Simulation summary

InSb (F$\bar{4}$3m), slip by 1/2[1$\bar{1}$0] on the (111) plane, on the shuffle plane, 3% out-of-plane stretch, constant-stress work term included by LDA on r2SCAN geometries (remark: not checked against measurements) → unstable stacking fault energy (also relaxed sideways) 610 mJ/m²
SiC (P6$_3$mc), slip by 1/3[2$\bar{1}$$\bar{1}$0] on the (0001) plane, 4H polytype, shuffle set, p = 2×10²⁰ cm⁻³ by r²SCAN (remark: not checked against measurements) → unstable stacking fault energy (also relaxed sideways) 3993 mJ/m², fraction of the slip at the energy's maximum (also relaxed sideways) 0.5
ScAl$_3$ (Pm$\bar{3}$m), slip by 1/6[11$\bar{2}$] on the (111) plane, 2.29 Å between the planes across the cut, 3% out-of-plane compressive strain, constant-stress enthalpy including the work done against the normal load by LDA on r2SCAN geometries (remark: not checked against measurements) → unstable stacking fault energy (relaxed only along the normal) 747 mJ/m², fault energy after the whole slip (relaxed only along the normal) 704 mJ/m²
GaP (F-43m), slip by 1/6[11-2] on (111), in the glide set, with 10×10²⁰ free electrons per cm³ by PBEsol on r2SCAN geometries (remark: not checked against measurements) → unstable stacking fault energy (relaxed only along the normal) 1371 mJ/m², fault energy after the whole slip (relaxed only along the normal) 25.1 mJ/m²
InAs (F$\bar{4}$3m), slip by 1/2[1$\bar{1}$0] on the (111) plane, shuffle-type slip, 2×10²⁰ h⁺/cm³ of free carriers by PBEsol on r2SCAN geometries (remark: not checked against measurements) → unstable stacking fault energy (relaxed only along the normal) 744 mJ/m²
AlN (F$\bar{4}$3m), slip by 1/6[11$\bar{2}$] on the (111) plane, twinning-type slip in the glide set, adjacent to an intrinsic stacking fault by LDA on r2SCAN geometries (remark: not checked against measurements) → unstable stacking fault energy (relaxed only along the normal, relative to the perfect crystal) 2224 mJ/m², fault energy after the whole slip (relaxed only along the normal, relative to the perfect crystal) -161 mJ/m²
ZnO (P63mc), slip by 1/3[1-100] on (0001), in the glide set, with 10×10²⁰ free electrons per cm³ by LDA on r2SCAN geometries (remark: not checked against measurements) → unstable stacking fault energy (relaxed only along the normal) 1054 mJ/m², fault energy after the whole slip (relaxed only along the normal) 41.9 mJ/m²
CoSi$_2$ (Fm$\bar{3}$m), shear displacement by [100] across the (001) plane, interlayer gap 1.36 Å at the cut, equibiaxial compressive strain of 2% within the slip plane by LDA on r2SCAN geometries (remark: not checked against measurements) → unstable stacking fault energy (relaxed only along the normal) 2208 mJ/m²
HfC (Fm-3m), slip by 1/2[110] on (001) by r²SCAN (remark: not checked against measurements) → unstable stacking fault energy (relaxed only along the normal) 3230 mJ/m², fraction of the slip at the energy's maximum (relaxed only along the normal) 0.5, greatest restoring stress (relaxed only along the normal) 30.80 GPa
Pd (Fm-3m), slip by 1/6[11-2] on (111), under 2% tensile biaxial strain in the plane by r²SCAN (remark: not checked against measurements) → unstable stacking fault energy (relaxed only along the normal) 263 mJ/m², fraction of the slip at the energy's maximum (relaxed only along the normal) 0.6, greatest restoring stress (relaxed only along the normal) 4.32 GPa, fault energy after the whole slip (relaxed only along the normal) 183 mJ/m²
IrSi (Pnma), shear displacement by [100] across the (010) plane, glide-plane interlayer distance 1.63 Å, b the shortest and c the longest cell axis by LDA on r2SCAN geometries (remark: not checked against measurements) → unstable stacking fault energy (relaxed only along the normal) 1758 mJ/m²
V (Im$\bar{3}$m), slip by 1/2[11$\bar{1}$] on the (112) plane by r²SCAN (remark: not checked against measurements; a lower, probably false magnetic state was set aside) → unstable stacking fault energy (relaxed only along the normal) 827 mJ/m², fraction of the slip at the energy's maximum (relaxed only along the normal) 0.5
InP (F$\bar{4}$3m), slip by 1/2[1$\bar{1}$0] on the (111) plane, on the shuffle plane, electron density n$_e$ = 2×10²⁰ /cm³ (free carriers) by LDA on r2SCAN geometries (remark: not checked against measurements) → unstable stacking fault energy (also relaxed sideways) 771 mJ/m²
AlV$_2$C (P6$_3$/mmc), slip by 1/3[11$\bar{2}$0] on the (0001) plane, glide plane in the 2.16 Å interlayer gap by LDA on r2SCAN geometries (remark: not checked against measurements) → unstable stacking fault energy (relaxed only along the normal) 1813 mJ/m²
GaNi$_3$ (Pm$\bar{3}$m), slip by 1/2[1$\bar{1}$0] on the (111) plane, glide plane in the 2.04 Å interlayer gap by RPBE on r2SCAN geometries (remark: not checked against measurements) → unstable stacking fault energy (relaxed only along the normal) 649 mJ/m², fault energy after the whole slip (relaxed only along the normal) 135 mJ/m²
Ge (Fd$\bar{3}$m), slip by 1/2[1$\bar{1}$0] on the (110) plane by HSE06 on r2SCAN geometries (remark: not checked against measurements) → unstable stacking fault energy (relaxed only along the normal) 1797 mJ/m²
Al$_2$Au (Fm$\bar{3}$m), slip by 1/2[110] on the (001) plane, glide plane in the 1.50 Å interlayer gap by PBEsol on r2SCAN geometries (remark: not checked against measurements) → unstable stacking fault energy (relaxed only along the normal) 1958 mJ/m²
Re (P63/mmc), slip by 1/3[1-100] on (0001), under 3% compressive strain along the plane's normal, counting the work against that constant stress by PBEsol on r2SCAN geometries (remark: not checked against measurements) → unstable stacking fault energy (relaxed only along the normal) 832 mJ/m², fault energy after the whole slip (relaxed only along the normal) 242 mJ/m²
AuCu$_3$ (Pm$\bar{3}$m), slip by 1/2[1$\bar{1}$0] on the (111) plane, glide-plane interlayer distance 2.22 Å, stretched 3% perpendicular to the slip plane, enthalpy at that constant normal stress by LDA on r2SCAN geometries (remark: not checked against measurements) → unstable stacking fault energy (also relaxed sideways) 264 mJ/m²
GaN (P6$_3$mc), slip by 1/3[$\bar{1}$2$\bar{1}$0] on the (10$\bar{1}$0) plane, slip plane in the smaller of the interplanar spacings, 0.92 Å by HSE06 on r2SCAN geometries (remark: not checked against measurements) → unstable stacking fault energy (also relaxed sideways) 2765 mJ/m²
C (Fd$\bar{3}$m), slip by 1/2[1$\bar{1}$0] on the (110) plane by PBEsol on r2SCAN geometries (remark: not checked against measurements) → unstable stacking fault energy (relaxed only along the normal) 13345 mJ/m²
BeO (P6$_3$mc), slip by 1/3[2$\bar{1}$$\bar{1}$0] on the (0001) plane, shuffle-type slip plane by PBEsol on r2SCAN geometries (remark: not checked against measurements) → unstable stacking fault energy (relaxed only along the normal) 2721 mJ/m²
AlP (F$\bar{4}$3m), slip by 1/6[11$\bar{2}$] on the (111) plane, twinning-type slip in the glide set, adjacent to an intrinsic stacking fault by r²SCAN (remark: not checked against measurements) → unstable stacking fault energy (relaxed only along the normal, relative to the perfect crystal) 1483 mJ/m², fraction of the slip at the energy's maximum (relaxed only along the normal) 0.5, greatest restoring stress (relaxed only along the normal) 21.32 GPa, fault energy after the whole slip (relaxed only along the normal, relative to the perfect crystal) 18.7 mJ/m²
Ni$_2$Si (Pnma), shear displacement by [010] across the (101) plane, glide-plane interlayer distance 0.77 Å, b the shortest and c the longest cell axis by PBEsol on r2SCAN geometries (remark: not checked against measurements) → unstable stacking fault energy (also relaxed sideways) 768 mJ/m²